First-principles data

Task: estimate the r2SCAN+rVV10 result for a Si atom (bonded to 3 N and H) of intact adsorbed SiH(NMe2)3 on Ir(111)-(2×2) with 0.25 ML of O in fcc sites (coverage 0.98 × 10¹⁴ cm⁻²) (remark: at best metastable, as a reacted form is lower).
Answer: internuclear distance of the silicon-nitrogen bond 1.69 Å, internuclear distance of the silicon-hydrogen bond 1.69 Å and Δz above the uppermost heavy atom of the adsorbate-free surface 2.2 Å